We ran DFT-HSE06 on Ca on Al's site next to Ca on Al's site in wurtzite AlN (P63mc) (charge +1, spin 3/2, about C1 symmetry, nucleus: Ca with 5 N at 2.17 to 2.89 Å, part of the defect, 2.22 Å from the atom with the most spin) (remark: the ground state is unsure) and found that its ⁴³Ca nuclear quadrupole coupling constant is -3.18 MHz, its quadrupole asymmetry parameter is 0.84, its Voronoi atomic spin population ρ is 0.084 electrons, its local s-channel spin population (PAW-sphere projection) is 0.011 electrons, its p-orbital spin population in the atom's PAW sphere is 0.020 electrons and its integrated d spin density inside the atomic PAW sphere is 0.059 electrons. We ran PBEsol on HSE06 geometries on a substitutional Be impurity at the Ga site next to a substitutional Ca impurity at the Ga site in GaN (charge -1, spin 1/2, about C1 symmetry, nucleus: Ca with 4 N at 2.20 to 2.25 Å, part of the defect, 2.25 Å from the atom with the most spin) and found that its ⁴³Ca nuclear quadrupole coupling constant is -1.82 MHz and its Voronoi atomic spin population ρ is 0.042 electrons.